Ba2V2O5 (P4/mmm, tetragonal), Ti_V center, substituted fraction x = 1/8 by r2SCAN+D3(BJ) (remark: doubtful: the cells may be in different spin or electronic states, so their differences needn't come from the stated change) => net μ_spin per cell 13 μB
W2Se3Te (Pmm2, orthorhombic), Bi_Te center, substituted fraction x = 1/4 by rVV10 (remark: doubtful: the moment doesn't fit the electron count, so bands are partly filled on this k-mesh) => net μ_spin per cell 0.751 μB, maximum site-projected spin moment 0.116 μB
BiNiF6 (R-3, rhombohedral), Cd_Ni center, substituted fraction x = 1/4 by HSEsol (remark: doubtful) => net μ_spin per cell 2 μB
Hf2Zr2S3Se5 (P1, triclinic), neutral Vac_S center (site 2 of 3), 48-atom simulation cell by optB88-vdW (remark: doubtful: the moment doesn't fit the electron count, so bands are partly filled on this k-mesh) => net μ_spin per cell 1.016 μB, maximum site-projected spin moment 0.251 μB
K2Sb2SeTe3 (P1), neutral Se-on-Sb antisite (site 1 of 2), 32-atom cell by LDA (remark: doubtful) => net μ_spin per cell 0.000 μB, maximum site-projected spin moment 0.000 μB
calcium pyroantimonate (Fd-3m, cubic), neutral Vac_Sb center, 44-atom simulation cell by GGA-PBEsol => net μ_spin per cell 5 μB, maximum site-projected spin moment 0.446 μB
MgZnSnO4 (Cm, monoclinic), neutral Vac_Mg center (6-fold site), 28-atom simulation cell by optPBE-vdW => net μ_spin per cell 1.999 μB, maximum site-projected spin moment 0.635 μB
AlVO4 (P2/c), neutral O vacancy (next to 2 Al and 1 V), 24-atom cell by r²SCAN => net μ_spin per cell 2 μB, maximum site-projected spin moment 0.754 μB
In5GaTeSe5 (P3m1), Cd substituting for Ga, 1 in 4 by r2SCAN+rVV10 => net μ_spin per cell 0.987 μB, maximum site-projected spin moment 0.087 μB
brownmillerite Sr2In2O5 (Ima2, orthorhombic), P_O center (site 1 of 3), substituted fraction x = 1/20 by r²SCAN => net μ_spin per cell 0.999 μB, maximum site-projected spin moment 0.369 μB
Cs2TlAs (P21/m, monoclinic), Hg_Tl center, dopant: Hg, 25% by GGA-PBEsol (remark: doubtful) => net μ_spin per cell 0.334 μB, maximum site-projected spin moment 0.021 μB
MnCu2In (Fm-3m), Mg substituting for Mn, 1 in 8 by r2SCAN+rVV10 (remark: doubtful) => net μ_spin per cell 28.26 μB